{"compound": "NH₂-terminated α-cristobalite SiO₂(101) (4.9 NH₂/nm²)", "system": "band of the scissor of NH2 bonded to Si (4 modes per cell) at the reacting site after the step N-H* + HfCl4 → N-HfCl3* + HCl, lateral cell size 1.6 nm²", "method": "r²SCAN+rVV10", "remark": "not checked against measurements; one of several forms of this termination; the product may have lower forms", "IIR per cell (E ⊥ surface) [km/mol]": 110}
{"compound": "hydroxyl-terminated monoclinic HfO₂(1̄11) with 2.3 terminal and 2.3 bridged OH per nm²", "system": "band of the antisymmetric C-H stretch of CH3 bonded to Si (6 modes per cell) at the reacting site after the step O-H* + SiMe3(NMe2) → O-SiMe3* + HNMe2, lateral cell size 1.3 nm²", "method": "r²SCAN+rVV10", "remark": "not checked against measurements; the product may have lower forms", "IIR per cell (E ⊥ surface) [km/mol]": 18}
{"compound": "otherwise hydrogen-covered silicon (110) face", "system": "band of the rock of CH3 bonded to Si (mixed with the wag of SiH2 bonded to C and Si; the higher in wavenumber of 2 such; 2 modes per cell) at the reacting site after the step SiH3CH3(g) → SiH2CH3* + H* (at two bonded surface atoms (bare Si and bare Si)), lateral cell size 1.3 nm²", "method": "r²SCAN+rVV10", "remark": "not checked against measurements; this method's intensities are noisy on Si and Ge, and weak ones by twofold or more; the product may have lower forms", "IIR per cell (E ⊥ surface) [km/mol]": 100}
{"compound": "β-Si₃N₄(0001) with surface densities of 6.0 nm⁻² for NH₂ and 6.0 nm⁻² for NH", "system": "band of the C-C stretch of CH3 bonded to C (mixed with the rock of CH3 bonded to C; one mode per cell) at the reacting site after the step N-H* + Hf(NEtMe)4 → N-Hf(NEtMe)3* + HNEtMe, lateral cell size 1.5 nm²", "method": "DFT (PBEsol)", "remark": "not checked against measurements; the product may have lower forms", "IIR per cell (E ⊥ surface) [km/mol]": 0.4}